At the r²SCAN level, the La2SbH3 (20-1) surface in C2/m, No. 12 shows an E_vac − E_VBM of 3.80 eV.
At the r2SCAN+rVV10 level, Tb4Bi3Te in I4/mmm (remark: 4f moments left out) shows a net magnetic moment μ of 0.00 μB per atom.
According to r²SCAN, Cs2LiPSe4 in Fddd has a net magnetic moment μ of 0.00 μB per atom.
At the r2SCAN+rVV10 level, the ScZr3 (0001) surface in P6_3/mmc, No. 194 shows an E_surf of 1.84 J m⁻².
According to r2SCAN+rVV10, the Pb3Te4 (11-26) surface in R-3m, No. 166 has an E_surf of 0.29 J m⁻².
At the HSE06 level, ZnBeSi2N4 in Pc, No. 7 shows a HSE06 Fermi surface complexity factor for electrons of 1, a me* (HSE06, lightest direction) of 0.40 m_0, a HSE06 electron effective mass along the heaviest direction of 0.45 m_0, a minimum same-k energy spacing from the lowest conduction band to the next near the conduction band minimum in HSE06 of 0.83 eV, an assured electron Fermi-surface complexity factor Nv*K* at the HSE06 level of 1 and an assured m*_DOS,e (HSE06) of 0.41 m_0.
At the rev-vdW-DF2 level, Y8C3O in R-3m shows an enthalpy of formation of -0.80 eV/atom.
At the r²SCAN level, CrMnB2 in Amm2 shows an enthalpy of formation of -0.43 eV/atom.